## monoclinic gallium(III) oxide, Na at the Ga position, octahedral Ga position, charge q = 0, defect density 1e20 cm⁻³, isotropic average
r2SCAN + T-matrix and Boltzmann transport results
remark: this method missed its lab check; rough, as an atom is too loosely held to be harmonic
lattice contribution to thermal conductivity at 300 K including boundary scattering with Lb = 20 nm: 4.88 W/(m·K)
lattice contribution to thermal conductivity at 300 K including boundary scattering with Lb = 100 nm: 7.07 W/(m·K)
lattice contribution to thermal conductivity at 300 K including boundary scattering with Lb = 1000 nm: 9.15 W/(m·K)

## 3C-silicon carbide, Co at the C position, charge state +2, 1 unpaired electron, off-center Co, resembling a vacancy-interstitial pair, phonon-carrier scattering neglected
PBEsol (partly with r2SCAN force constants) + T-matrix and Boltzmann transport results
remark: the same calculation in r2SCAN missed its lab check on dopants that give free carriers; the defect's scattering is probably a little low; leaves out scattering by the defect's spin or reorientation; may not be converged in the phonon mesh; rough, as it's largely extrapolated to long waves; from a small supercell, whose images affect the defect strongly; the force constants are rough; sensitive to a small gap between the defect's levels
kL (300 K, defect conc. 1e21 cm⁻³): 54.5 W/(m·K)